trigonal gallium aluminum nitride (GaAl$_2$N$_3$) (P3m1), (11$\bar{2}$0) slab, 9.4 Å thick
functional: PBEsol
electron affinity: 3.50 eV

orthorhombic barium strontium copper oxide (BaSrCuO$_3$) (Imm2), (010) slab, 8.1 Å thick
functional: LDA
ionization energy: 3.26 eV

tetragonal ZnLaSbO(100) surface (P4/nmm), 6.4 Å thick
functional: PBE
theoretical band gap: 0.18 eV

Ti3Pt2NiGe3 (I-4m2)
functional: PBE
hole mass (harmonic mean over directions): 0.736 m_e
shear modulus (Hill average): 64.64 GPa
Young's modulus (Hill average): 169.3 GPa
elastic constant C11: 238.3 GPa
elastic constant C12: 79.72 GPa

rhombohedral vanadium tantalum carbide (VTaC$_2$) (R$\bar{3}$m)
functional: rev-vdW-DF2
theoretical band gap: 0.00 eV

GaAlNAs (P3m1), (11-20) surface, 7.2 Å film
functional: PBE
surface energy: 0.08 J/m2

InGaSe2 (P-3m1), Zn substituting for Ga, under -1.2% of biaxial strain in the (0001) plane, 1 in 8
functional: LDA
remark: doubtful: it includes the strain energy of another functional's geometry
substitution energy: 0.47 eV

rhombohedral GeSnSSe(11$\bar{2}$0) surface (R3m), 6.0 Å thick
functional: r2SCAN
ionization energy: 5.15 eV

monoclinic ordered PtGe$_{0.5}$Si$_{0.5}$ (P2$_1$/m)
functional: LDA
remark: doubtful: it includes the strain energy of another functional's geometry
formation energy: -0.63 eV/atom

orthorhombic PbSiGe$_2$(100) surface (Pmn2$_1$), 8.4 Å thick
functional: LDA
electron affinity: 4.67 eV

monoclinic tungsten titanium oxide (WTiO$_4$) (P2$_1$/c)
functional: PET-OMat-S (machine-learned potential)
shear modulus (Hill average): 92.99 GPa
Young's modulus (Hill average): 242.7 GPa
Poisson's ratio (Hill average): 0.305
longitudinal speed of sound in a polycrystal: 6.845 km/s
transverse speed of sound in a polycrystal: 3.627 km/s
elastic Debye temperature: 533.5 K

Sn2AsP (P4/mmm)
functional: PBE+D3(BJ)
volume: 22.3 Å³/atom